Computed values

Calculations on RbZn2BO3Cl2 (R32) with SevenNet-0 (machine-learned potential) yield a lowest zone-center optical phonon frequency (negative if imaginary) of 26.07 1/cm.

Calculations on Tl$_3$TeBr (C2/m) (+1.5% biaxial strain parallel to (100)) with HSE yield a lowest zone-center optical phonon frequency (negative if imaginary) of 13.86 1/cm.